Simulation summary

In3PSb2 (space group Cm), in the In3AsSb2 lattice
functional: HSE
computed VBM–CBM gap: 0.0 eV